Calculated properties

We ran HSE on a neutral missing platinum atom (v_Pt) (site 2 of 5) in PdPt14Mn in P4/mmm (32-site supercell) and found that its density of states within about 0.4 eV of the Fermi energy is 0.680 states/eV per atom, its degree of spin polarisation around EF is -19.62 % and its largest local spin magnetic moment μ_spin is 4.361 μ_B. We ran v2-sregTM on manganese-site lithium (Li_Mn) in manganese mononitride (MnN) in I4/mmm (1 in every 16 substituted) and found that its density of states within about 0.4 eV of the Fermi energy is 0.416 states/eV per atom, its degree of spin polarisation around EF is 4.13 %, its total spin moment per cell is 4.84 μ_B and its largest local spin magnetic moment μ_spin is 3.107 μ_B. We ran HSE on La3Ni3Ge2 in Cmcm and found that its density of states within about 0.4 eV of the Fermi energy is 0.526 states/eV per atom. We ran GGA-PBEsol on CdYbGe in P31m (remark: doubtful) and found that its density of states within about 0.4 eV of the Fermi energy is 3.288 states/eV per atom. When TaSiGe in Fmm2 is calculated with r²SCAN, the density of states within about 0.4 eV of the Fermi energy is 0.261 states/eV per atom and the mixing enthalpy with respect to I4/mmm TaGe2 and I4/mmm TaSi2 is 22.17 meV atom⁻¹. When Cr substituting for Cu (2-fold site) in Cu4O3 in I41/amd (1 in 16) is calculated with HSE, the density of states within about 0.4 eV of the Fermi energy is 0.015 states/eV per atom and the total spin moment per cell is 13 μ_B. We ran LDA on a neutral F interstitial in AsS in C2/m (36-atom cell) and found that its density of states within about 0.4 eV of the Fermi energy is 0.119 states/eV per atom. When a neutral missing ruthenium atom (v_Ru) in AlRu2Ta3 in P4/mmm (24-site supercell) is calculated with HSE, the density of states within about 0.4 eV of the Fermi energy is 0.517 states/eV per atom.